Computed values

Crystal, Space group, System, Functional, Mean density of states in a window of roughly ±0.2 eV centred on E_F [states/eV per atom]
(100) LaPd6Te2 surface, I4mm, 8.2 Å film, r2SCAN+SOC, 0.550
Co4PtAl5, P4/mmm, -, optB86b-vdW+SOC, 0.348